Simulation summary

beta-indium monoselenide [P6₃/mmc], -2% biaxial strain in the (0001) plane / rev-vdW-DF2 / lowest zone-center optical phonon frequency (negative if imaginary) 16.08 cm-1
CoPd [Pmma], +3% biaxial strain in the (001) plane, other dimensions held / rMS-RPBEl / magnetic moment per atom 1.2 μ_B/atom [observed: unstrained CoPd (Fm-3m): saturation moment per atom = 1.16 μB (extrapolated to 0 K and infinite field, magnetic induction)]
Ca2IrO4 [Cmce], at 8 GPa / LDA / near-Fermi-level density of states (DOS, window half-width ≈ 0.4 eV) 0.465 states/eV per atom
monoclinic Pb₃Zn₃S₂Se₄ [Cm] / HSE / calculated min. direct gap 1.799 eV
trigonal SrTlO₆I [P312], -3% uniaxial strain along [1-100], other dimensions held / GGA-PBEsol / calculated min. direct gap 1.866 eV
Mg2CoSn [P63/mmc], -0.5% biaxial strain in the (0001) plane / TPSS / near-Fermi-level density of states (DOS, window half-width ≈ 0.2 eV) 0.542 states/eV per atom
tetragonal Sr₂Co₃Sb₄ [P4̄m2] / HSE / calculated bandgap energy 0.0 eV
FeCuNi5 [Imm2] / EAM (force field) / atomic volume 11 Å3/atom
rhombohedral VMnCo₄Ga₂ [R3m], R3m order with 75% unlike pairs / GGA-PBEsol / near-Fermi-level density of states (DOS, window half-width ≈ 0.4 eV) 0.629 states/eV per atom / spin polarization ratio near the Fermi energy 47.31 % / largest local spin magnetic moment μ_spin 2.899 Bohr magnetons / energy relative to the R3̄m ordering with 100% unlike pairs 28.55 meV per atom
tetragonal Pb₄MgS₃Se₂ [I4mm], +4.5% shear strain between [100] and [001] / GGA-PBEsol / energy difference ΔE with respect to the unstrained lattice 1.702 meV per atom / σ_shear 0.453 GPa
tetragonal NbIr₂Co [P4/mmm] / optB86b-vdW+SOC / near-Fermi-level density of states (DOS, window half-width ≈ 0.2 eV) 0.524 states/eV per atom
AlBN2 [R3m], on the lattice of GaBN2 / r²SCAN / calculated bandgap energy 3.7 eV
monoclinic PbMgSe₂ [C2/m] / GGA-PBEsol / atomic volume 24 Å3/atom
tetragonal LaVS₄ [I4₁/a] / GW (G0W0 from r²SCAN) / calculated min. direct gap 1.902 eV
cubic Rb₂AgLaCl₆ [Fm3̄m] / r²SCAN / atomic volume 32 Å3/atom
orthorhombic zinc metasilicate [Ibam], +2% uniaxial strain along [001], other dimensions held / GGA-PBEsol / lowest zone-center optical phonon frequency (negative if imaginary) 37.27 cm-1 / mean electronic dielectric constant ε∞ 2.749 / orientationally averaged refractive index in the long-wavelength limit 1.658 [observed: unstrained ZnSiO3 (amorphous): refractive index = 1.65 (at 589 nm)]
BaRh2B2 [I4/mmm] / r²SCAN / near-Fermi-level density of states (DOS, window half-width ≈ 0.2 eV) 0.233 states/eV per atom
tetragonal K₂TaSBr₅ [I4mm] / GGA-PBEsol / calculated min. direct gap 1.504 eV
trigonal Ga₂Sb₄N₃P₃ [P3m1] / PET-MAD-S 1.6 (machine-learned potential) (remark: without LO-TO splitting) / highest optical phonon frequency at Γ 557 cm-1
monoclinic Ga₂Sc₃N₅ [C2/m], +3% biaxial strain in the (010) plane, other dimensions held / r²SCAN / average nearest-neighbor distance 2.178 angstrom / shortest center-to-vertex distance in the Sc coordination polyhedron 2.221 angstrom / maximum distance from Sc to its first-shell neighbors 2.335 angstrom
rhombohedral Na₂LiCu₃C₆ [R32], on the lattice of Na2LiAu3C6 / GGA-PBEsol (remark: doubtful) / hole eff. mass (directional harmonic avg.) 1.787 m0
α-strontium metasilicate [C2/c], +2.4% uniaxial strain along [010] / PET-OMat-S (machine-learned potential) / energy difference ΔE with respect to the unstrained lattice 2.066 meV per atom / uniaxial tensile stress (negative in compression) 1.776 GPa
SbOBr2I [C2/m] / rev-vdW-DF2 / atomic volume 28 Å3/atom
orthorhombic Au₃Sn [Pmmn] / r²SCAN / ΔHf 0.0 eV per atom